First-principles data

tetragonal hafnium oxide Hf4O5 (I4/m, tetragonal) by mBEEF (remark: doubtful: it includes the strain energy of another functional's geometry) => formation enthalpy -2.69 eV/atom
monoclinic iron cobalt germanide FeCo4Ge (C2/m, monoclinic) by HSE (remark: doubtful: it includes the strain energy of another functional's geometry) => formation enthalpy -0.05 eV/atom
monoclinic Hf2Zr3BN4 (C2/m, monoclinic) by GGA-PBEsol => formation enthalpy -1.73 eV/atom
monoclinic K2PtTeSe (C2/m, monoclinic) by MS-PBEl => formation enthalpy -0.86 eV/atom
monoclinic Au3Ag2Zn2 intermetallic (C2/m, monoclinic) by GGA-PBEsol => formation enthalpy -0.13 eV/atom
cubic magnesium platinum boride Mg2Pt6B (Fm-3m, cubic) by RPA@r²SCAN => formation enthalpy -0.65 eV/atom
monoclinic Ge2SnTe4 (C2/m, monoclinic) by r²SCAN+SOC (remark: doubtful: it includes the strain energy of another functional's geometry) => formation enthalpy -0.05 eV/atom
rhombohedral YZrHCl (R3m, rhombohedral) by optB88-vdW (remark: doubtful: it includes the strain energy of another functional's geometry) => formation enthalpy -0.87 eV/atom
monoclinic BiSb5SeTe8 (Cm, monoclinic) by mBEEF (remark: doubtful: it includes the strain energy of another functional's geometry) => formation enthalpy -0.13 eV/atom
rhombohedral MgSnSi2O6 (R3, rhombohedral), two-dimensional structure, 1 layer by SevenNet-l3i5+D3(BJ) (machine-learned potential) => formation enthalpy -2.33 eV/atom
orthorhombic vanadium aluminum nitride V3AlN (Cmcm, orthorhombic) by MACE-MPA-0 (machine-learned potential) => formation enthalpy -0.69 eV/atom
trigonal BaYPd2Ga2 intermetallic (P-3m1, trigonal) by HSE (remark: doubtful: it includes the strain energy of another functional's geometry) => formation enthalpy -0.85 eV/atom
tetragonal Mo5Cr4 intermetallic (I4/mmm, tetragonal) by GGA-PBEsol => formation enthalpy 0.10 eV/atom
monoclinic La4IrRh3Au2 intermetallic (Cm, monoclinic) by MACE-MPA-0 (machine-learned potential) => formation enthalpy -0.76 eV/atom
triclinic AgAlSiTeSe3 (P1, triclinic) by GGA-PBEsol => formation enthalpy -0.42 eV/atom
rhombohedral Sr2SbBr (R-3m, rhombohedral) by DFT-LDA (remark: doubtful: it includes the strain energy of another functional's geometry) => formation enthalpy -1.58 eV/atom
Ag2PdF4 (P21/c) by OFR2 (remark: doubtful: it includes the strain energy of another functional's geometry) => formation enthalpy -1.09 eV/atom
tetragonal ordered Mg0.8Zn0.2Y (P4/mmm, tetragonal) by GGA-PBEsol => formation enthalpy -0.15 eV/atom
MgAg2SiS4 (I-42m) by r²SCAN+D4 (remark: doubtful: it includes the strain energy of another functional's geometry) => formation enthalpy -0.81 eV/atom
ThCr2Si2-type BaRh2As2 (I4/mmm, tetragonal) by r²SCAN => formation enthalpy -0.94 eV/atom
cubic IrPt3 intermetallic (Pm-3m, cubic) by r²SCAN+D3(BJ) => formation enthalpy 0.09 eV/atom
Na2BaFeV2O8 (P-3m1) by r²SCAN => formation enthalpy -2.55 eV/atom
rhombohedral indium cobalt nickel antimonide In2CoNiSb2 (R3m, rhombohedral) by r²SCAN => formation enthalpy -0.10 eV/atom
tetragonal tantalum carbide Ta4C5 (I4/m, tetragonal) by LAK (remark: doubtful: it includes the strain energy of another functional's geometry) => formation enthalpy -0.25 eV/atom
trigonal lanthanum yttrium lutetium oxide La2YLu3O9 (P3m1, trigonal) by r²SCAN => formation enthalpy -3.71 eV/atom
monoclinic Cu3SbTeSe3 (Cm, monoclinic) by GGA-PBEsol => formation enthalpy -0.12 eV/atom
hexagonal Y3IrNi2Al3 intermetallic (P-62m, hexagonal) by r²SCAN+rVV10 => formation enthalpy -0.69 eV/atom
monoclinic zirconium cobalt germanide Zr2CoGe (P2_1/m, monoclinic) by TM (remark: doubtful: it includes the strain energy of another functional's geometry) => formation enthalpy -0.66 eV/atom
rhombohedral TaNb5Al7 intermetallic (R3m, rhombohedral) by SevenNet-l3i5 (machine-learned potential) => formation enthalpy -0.32 eV/atom
monoclinic rubidium manganese chromium sulfide RbMn2Cr3S8 (Cm, monoclinic) by SevenNet-l3i5 (machine-learned potential) => formation enthalpy -0.77 eV/atom
Hg4ZnCd5S6Te4 (Cm) by SevenNet-0 (machine-learned potential) => formation enthalpy -0.39 eV/atom
orthorhombic Ba3NiRu2Ir3As6 (F222, orthorhombic) by SOGGA (remark: doubtful: it includes the strain energy of another functional's geometry) => formation enthalpy -0.65 eV/atom